First-principles data

| Crystal | Space group | System | Method | Remark | Result |
|---|---|---|---|---|---|
| otherwise saturated Cl/Si(001)-(2×1) surface | - | reaction AsH2C(CH3)3(g) → AsHC(CH3)3* + H* (dissociative adsorption) at the two atoms of one dimer (bare Si and bare Si), slab area 2.36 nm² per cell | HSE06-D3(BJ)//r2SCAN+rVV10 | its k-points omit Γ, so the gap may be too wide | calculated initial band gap Eg of the thin slab with its surface states 1.56 eV; highest occupied orbital energy E_HOMO of the unreacted slab (vacuum level at zero) -6.31 eV; slab ε_LUMO referenced to the vacuum level (before reaction) -4.75 eV; calculated gap between the highest occupied and lowest unoccupied levels of the thin slab at the transition state (surface states included) 1.67 eV; calculated E_gap (thin slab, incl. surface states, products adsorbed) 2.28 eV |
| gas-phase reaction In(allyl)3 → In(allyl)2 + allyl | - | - | PBE0-D3(BJ) | not checked against measurements | BDE at 298 K 169.7 kJ mol⁻¹; ΔrS(298 K, 1 bar) 180 J/(mol K) |
| amorphous SiBCN with 8% H (modelled as Si28B24N54C8H10) | - | reaction Si-N + NH3 → Si-NH2 + H-N of one molecule with one Si-N bond, lowest found in a search over such bonds | PBE0-D3(BJ) on r2SCAN+rVV10 geometries | the same calculation in r2SCAN+rVV10 missed its lab check on reaction energies; the glass is a bond-switching model; this glass's gap and easiest reactions may be those of defects | reaction energy ΔE referenced to the isolated molecule and the bare glass, negative if favorable -1.77 eV |
| oxygen-vacancy–fluorine complex near the amorphous SiO2/amorphous InGaZnO4 interface (model no. 2) | - | in the amorphous InGaZnO4, 1.3 Å away from interface 2 | r2SCAN | one site in one model; a lower structure may be missing; not checked against measurements | reaction energy of passivation with F2 as the atomic reservoir, EF at midgap of amorphous InGaZnO4 (negative if exothermic) -3.71 eV; ΔE_pass for HF → passivated defect + 1/2 H2, EF at midgap of a-InGaZnO4 (negative = exothermic) -0.89 eV |
| non-crystalline SiO2 with 4.1 surface OH groups per square nanometer | - | reaction O-H* + MoO2Cl2 → O-MoO2Cl* + HCl at a full inhibitor layer of hexamethyldisilazane (bound by SiMe3(NHSiMe3) + H* → SiC3H9* + SiC3H11N; 2.8 per nm²), less one molecule per cell,, 1.45 nm² supercell, gas pressure 10 Pa | transition-state theory on optB88-vdW//r2SCAN+rVV10 | not checked against measurements; one patch of a glass that a learned potential made; the slab has a lower form; with estimated vibrations | Arrhenius activation energy of the surface reaction starting from the adsorbed state at 400 °C 0.68 eV; base-10 logarithm of the unimolecular rate constant from the adsorbed state in s⁻¹ at 400 °C 7.2; log10 of the reverse rate constant in s⁻¹ at 400 °C 8.8; Ea,des of the gaseous product at 400 °C (Arrhenius) 0.42 eV; log10 of the desorption rate constant of the gaseous product in s⁻¹ at 400 °C 11.9; lg of the reactive collision probability at the surface at 400 °C -5.3 |
| amorphous Ga-Zn oxide (Ga:Zn = 1:5) | - | O atom (bonded to 1 Ga and 3 Zn; 3.48 Å from the defect) at an O vacancy (charge 0; the missing O was bonded to 4 Zn; nearest metals Zn at 1.5 Å, Zn at 1.6 Å, Zn at 2.3 Å, Zn at 2.4 Å and Zn at 3.6 Å) | LAK on r2SCAN geometries | such values missed their lab check; a learned potential made the glass | C_Q (e²qQ/h) of ¹⁷O 3.41 MHz |
| one additional F atom incorporated in an amorphous Ti35Si22N43 matrix | - | mean over cells, at the highest saddle of the easiest endless path | r2SCAN | a learned potential made the glass | distance from F to the nearest host atom 1.84 Å; coordination number of F 2.7 |
| InGaZnO4 | P2/m | zinc–oxygen divacancy (VZn–VO), row-wise ordering of Ga and Zn, pseudo-C1 defect with charge q = +1 and electron spin S = 1/2, O lattice site with a coordination shell of 2 Ga and 2 Zn at ⟨d⟩ = 1.99 Å | r2SCAN on HSE06 geometries | - | total spin-up minus spin-down population of the Ga atoms -0.01 electrons; total spin-up minus spin-down population of the In atoms -0.02 electrons; total spin-up minus spin-down population of the O atoms 1.00 electrons; total spin-up minus spin-down population of the Zn atoms 0.03 electrons |